{"formula": "In4N3P", "sg": "Cm, #8", "case": "+2.4% biaxial strain in (001), no Poisson relaxation", "xc": "r2SCAN meta-GGA", "strain energy per atom [meV/atom]": 14.59, "mean in-plane stress (negative in compression) [GPa]": 5.448}
{"formula": "GeSi5", "sg": "P3m1, #156", "case": "+1.2% [11-20] uniaxial strain", "xc": "r2SCAN meta-GGA", "strain energy per atom [meV/atom]": 1.604, "uniaxial stress (tension positive) [GPa]": 2.099}
{"formula": "ZrIr7", "sg": "Fm-3m, #225", "case": "-2% [110] uniaxial strain", "xc": "PET-OMat-S (machine-learned potential)", "strain energy per atom [meV/atom]": 9.303, "uniaxial stress (tension positive) [GPa]": -10.26}
{"formula": "praseodymium(III) oxide", "sg": "P-3m1, #164", "case": "(11-20)-plane biaxial strain: -3.6%", "xc": "MACE-MPA-0 (machine-learned potential)", "strain energy per atom [meV/atom]": 21.51, "mean in-plane stress (negative in compression) [GPa]": -6.194}
{"formula": "Hf9Ta2NbO3", "sg": "P-3m1, #164", "case": "-0.75% [0001] uniaxial strain", "xc": "PET-OMat-S (machine-learned potential)", "strain energy per atom [meV/atom]": 0.740, "uniaxial stress (tension positive) [GPa]": -1.739}
{"formula": "PdCoNiAuIn6", "sg": "Pm, #6", "case": "+3% biaxial strain in (001), no Poisson relaxation", "xc": "GGA-PBEsol", "remark": "doubtful", "strain energy per atom [meV/atom]": 23.54}
{"formula": "Al2Ga3N3As2", "sg": "C2, #5", "case": "+3% biaxial strain in (001), no Poisson relaxation", "xc": "SevenNet-0 (machine-learned potential)", "strain energy per atom [meV/atom]": 16.48, "mean in-plane stress (negative in compression) [GPa]": 5.340}
{"formula": "Ti3TaC2N2", "sg": "R-3m, #166", "case": "(10-10)-plane biaxial strain: +2.25%", "xc": "GFN1-xTB (tight binding)", "strain energy per atom [meV/atom]": 12.52, "mean in-plane stress (negative in compression) [GPa]": 9.206}
{"formula": "Ni8Zr5Ti3", "sg": "I4/mmm, #139", "case": "+2.25% shear, axes [100] and [001]", "xc": "EAM (force field)", "strain energy per atom [meV/atom]": 1.995, "σ_shear [GPa]": 1.896}
{"formula": "Sn4Ge4SeSTe6", "sg": "P-1, #2", "case": "(001)-plane biaxial strain: +1.2%", "xc": "GGA-PBEsol", "strain energy per atom [meV/atom]": 2.504, "mean in-plane stress (negative in compression) [GPa]": 1.278}
{"formula": "TaCo6Cu", "sg": "P4/mmm, #123", "case": "+3% [001] uniaxial strain", "xc": "EAM (force field)", "strain energy per atom [meV/atom]": 3.596, "uniaxial stress (tension positive) [GPa]": 3.311}
{"formula": "NbMoRuCo", "sg": "F-43m, #216", "case": "+2.4% [111] uniaxial strain", "xc": "r2SCAN meta-GGA", "remark": "doubtful", "strain energy per atom [meV/atom]": 6.824, "uniaxial stress (tension positive) [GPa]": 6.103}
{"formula": "TiSn2Se6", "case": "sheet, +2% biaxial strain in its plane", "xc": "r2SCAN meta-GGA", "strain energy per atom [meV/atom]": 7.687, "avg. in-plane σ2D (tension > 0) [N/m]": 1.499}
{"formula": "SrMg2Sb2O8", "sg": "R-3, #148", "case": "+2.25% biaxial strain in (0001), no Poisson relaxation", "xc": "PET-MAD-S 1.6 (machine-learned potential)", "strain energy per atom [meV/atom]": 9.392, "mean in-plane stress (negative in compression) [GPa]": 4.776}
{"formula": "barium nickelate", "sg": "P6_3mc, #186", "case": "(10-10)-plane biaxial strain: +2%", "xc": "PET-OMat-S (machine-learned potential)", "remark": "doubtful", "strain energy per atom [meV/atom]": 5.793, "mean in-plane stress (negative in compression) [GPa]": 3.107}
{"formula": "In2Ga5PSb6", "sg": "R3m, #160", "case": "+2.4% [0001] uniaxial strain", "xc": "N12", "strain energy per atom [meV/atom]": 4.516, "uniaxial stress (tension positive) [GPa]": 2.158}